Task: estimate the LAK with a full core hole on r2SCAN geometries result for a hydroxyl's O at interstitial H (charge +1) in amorphous InGaZnO4 of low density (5.24 g/cm³) (remark: such values missed their lab check; a learned potential made the glass; some sites aren't minima in HSE06; some sites include a lasting rearrangement of the glass).
Answer: standard deviation (1σ) of the O K-edge absorption centroid shift over 36 sites 0.21 eV, shift in the centre of gravity of the O K-edge absorption with respect to the same atom in the absence of the defect, mean across the 5 sites with 1 Ga and 1 Zn bonded neighbours 0.79 eV, shift of the O K-edge absorption centroid relative to the same atom without the defect, mean over the 4 sites bonded to 2 In 0.81 eV, shift in the centre of gravity of the O K-edge absorption with respect to the same atom in the absence of the defect, mean across the 6 sites with 2 In and 1 Zn bonded neighbours 0.77 eV, shift in the centre of gravity of the O K-edge absorption with respect to the same atom in the absence of the defect, mean across the 5 sites with 1 In and 1 Ga bonded neighbours 0.98 eV and centroid shift of the O K-edge X-ray absorption, same atom with versus without the defect, mean over 3 sites bonded to 1 In, 1 Ga and 1 Zn 0.78 eV